PF3 (R3m) was studied in BSE on r2SCAN, where its linear dichroism of the P K edge equals 1.88 Mb and its depth of the P K edge's first peak under the conduction band by the Bethe-Salpeter equation equals 6.8 eV.

Within BSE on r2SCAN, SiPF7 (Pmn21) is found to have a linear dichroism of the P K edge of 1.71 Mb and a depth of the P K edge's first peak under the conduction band by the Bethe-Salpeter equation of 7.1 eV.